First-principles data

With r2SCAN, we obtain for TeSe2 in P1, #1 (remark: doubtful: it includes the strain energy of another functional's geometry) a mixing energy relative to Te and Se in the P3121 structure of -13.39 meV per atom. Calculations on Te11Se in C2, #5 with r2SCAN+D3(BJ)-ATM yield a mixing energy relative to Te and Se in the P3121 structure of 0.370 meV per atom. With PBE+D3, we obtain for Te7Se5 in P1, #1 (remark: doubtful: it includes the strain energy of another functional's geometry) a mixing energy relative to Te and Se in the P3121 structure of -1.284 meV per atom.